{"compound": "ordered ReS0.5Se1.5", "space_group": "P-1, triclinic", "system": "freestanding sheet, 3 monolayers", "method": "HSE06+D3", "calculated E_gap [eV]": 1.84}
{"compound": "Ga4Sr3(100) surface", "space_group": "Immm, orthorhombic", "system": "film thickness 4.3 Å", "method": "HSE06", "remark": "doubtful: it includes the strain energy of another functional's geometry", "surface energy [J/m^2]": 0.67}
{"compound": "AlLa3BeS7", "space_group": "P6_3, hexagonal", "system": "Bi on the S site (site 1 of 3), on 1 of 28 sublattice sites", "method": "PBEsol", "M_tot per cell [Bohr magnetons]": 1, "highest spin moment of any atom [Bohr magnetons]": 0.172}
{"compound": "V", "space_group": "Im-3m, cubic", "system": "substitutional Pd, on 1 of 32 sublattice sites", "method": "r²SCAN", "lattice parameter a [Å]": 2.984, "average bond length at the dopant site (8 nearest neighbors) [Å]": 2.641, "relative change in volume per atom [%]": 0.165}
{"compound": "MoCs2OF5", "space_group": "I4mm, tetragonal", "method": "SevenNet-l3i5+D3(BJ) (machine-learned potential)", "bulk modulus [GPa]": 14}
{"compound": "NiPt5(10-10) surface", "space_group": "P-62m, hexagonal", "system": "film thickness 8.1 Å", "method": "MEAM (force field)", "surface energy [J/m^2]": 2.23}
{"compound": "Cu4CaSi3", "space_group": "P4/mmm, tetragonal", "method": "HSE06", "electronic density of states near the Fermi level (within about 0.4 eV) [states/eV per atom]": 0.292}
{"compound": "YbCs2Cl4(100) surface", "space_group": "I4/mmm, tetragonal", "system": "film thickness 10.6 Å", "method": "HISS", "calculated minimum direct energy gap [eV]": 3.283}
{"compound": "NiNbGe(100) surface", "space_group": "Pnma, orthorhombic", "system": "film thickness 6.2 Å", "method": "r²SCAN", "surface energy [J/m^2]": 2.71}
{"compound": "Cr3Si-type AlMo3", "system": "Zn on the Al site, on 1 of 8 sublattice sites", "method": "mBEEF", "electronic density of states near the Fermi level (within about 0.4 eV) [states/eV per atom]": 0.424}
{"compound": "Tl5Te2Br", "space_group": "I4/mcm, tetragonal", "system": "neutral missing Tl atom (6-fold site), 32-atom simulation cell, with respect to the elemental phases", "method": "r2SCAN+rVV10", "remark": "doubtful: a label or description may not fit the structure that was computed", "defect formation energy [eV]": 1.09}
{"compound": "Ag3Pt2", "space_group": "I4/mmm, tetragonal", "method": "EAM (force field)", "V/N [Å³ per atom]": 15.7}
{"compound": "Cu2MgO4", "space_group": "Imma, orthorhombic", "system": "N on the O site (next to 2 Cu and 2 Mg), dopant: N, 12.5%", "method": "PBEsol+DMFT", "largest screened d-shell local moment in the paramagnetic phase [Bohr magnetons]": 0.535, "largest instantaneous d-electron local moment [Bohr magnetons]": 0.995}
{"compound": "InAgSeTe(11-20) surface", "space_group": "R3m, rhombohedral", "system": "film thickness 8.9 Å", "method": "PBEsol", "surface energy [J/m^2]": 0.18}
{"compound": "MnCr2Ti", "space_group": "F-43m, cubic", "system": "neutral Cr-on-Ti antisite defect, 32-atom simulation cell, with respect to the elemental phases", "method": "PBEsol", "defect formation energy [eV]": 0.25}
{"compound": "NbCuIn2", "space_group": "P4/mmm", "system": "neutral Cu-on-In antisite, 32-atom cell, from the pure elements", "method": "PET-MAD-S 1.6 (machine-learned potential)", "defect formation energy [eV]": 0.53}